Computed values

C-on-Si substitutional center near the interface of SiO2 with the polar basal planes of 4H-SiC, in 4H-SiC, 6.4 Å from C-face SiO2/4H-SiC(000-1) interface 2, site coordinated by 4 C
functional: TASK
remark: one site in one model; shallow levels aren't counted
stable charge state q for all Fermi levels in the 4H-SiC gap: 0.00 e